Simulation summary

Mg2Sn3Se8 (space group P213) was studied in r²SCAN+rVV10, where its formation energy per atom equals -0.72 eV per atom. RbKBa3Hf2O5ClF5 (space group P4/nmm) was studied in r²SCAN+rVV10, where its formation energy per atom equals -3.64 eV per atom. Within r²SCAN+rVV10, Mg3Zr2Bi3 (space group P63/mcm) is found to have a formation energy per atom of -0.20 eV per atom. Within DFT-r2SCAN, ZrCoH<sub>3</sub> (space group #63) is found to have a formation energy per atom of -0.44 eV per atom. BaCu<sub>9</sub>Al<sub>4</sub> (space group #140) was studied in DFT-r2SCAN, where its formation energy per atom equals -0.19 eV per atom. Within DFT-r2SCAN, VNiB3 (space group Cmcm) is found to have a formation energy per atom of -0.57 eV per atom. Within DFT-PBEsol, Hf3Tl2GaB3 (space group P321) is found to have a formation energy per atom of -0.55 eV per atom. AgBi15O8F32 (space group P1) was studied in r²SCAN+rVV10, where its formation energy per atom equals -2.31 eV per atom. LiY2CuSe4 (space group P21/c) was studied in DFT-r2SCAN, where its formation energy per atom equals -1.66 eV per atom. Ga9Al7O24 (space group R3) was studied in DFT-r2SCAN, where its formation energy per atom equals -2.61 eV per atom. Within DFT-r2SCAN, Zr<sub>2</sub>Pt<sub>7</sub>Au (space group #12) is found to have a formation energy per atom of -0.89 eV per atom. Within r²SCAN+rVV10, Ag<sub>3</sub>TaSe<sub>4</sub> (space group #215) is found to have a formation energy per atom of -0.43 eV per atom.